Crystal	Symmetry	Functional	Result
Ti3Pd4P4	Pm	r2SCAN	intraband plasma frequency 1.09 eV; Fermi-surface rms average of v_F 1.89 ×10⁵ m/s; figure of merit ρ_0λ 87.4 ×10⁻¹⁶ Ω m²; lowest Drude plasma frequency 0.90 eV; largest principal plasma frequency 1.35 eV; resistivity–mean free path product along the best axis 63.9 ×10⁻¹⁶ Ω m²
C19H16N2O4	P1	r²SCAN+rVV10	electron effective mass along a 3.0 m₀; effective electron mass at 2° to the [01−1] direction 10 m₀
HoErAc2O6	P2_1/c	r2SCAN	formation energy per atom -3.80 eV atom⁻¹
Ca2Ag5Zn4	Fmmm	r2SCAN	absolute value of the nuclear quadrupole coupling constant of zinc 12.4 MHz; max. NQR freq. (Zn) 3.68 MHz
VMoRh6	P-6m2	r2SCAN	volume 13.7 Å3/atom
LaY3Sc4O12	Pm	r2SCAN	second-order elastic constant C46 -3.5 GPa
Sr2La2MgRu3O12	P2_1/c	HSE06	calculated minimum direct band gap 0.98 eV
C8H2O4Cl4	P2_1/c	r²SCAN+rVV10 shifted to the HSE06 gap	n (λ = 589 nm, E at 36° to a) 1.76; refractive index along the b axis at 589 nm 1.84; principal refractive index at 589 nm (axis inclined 50° to c) 2.02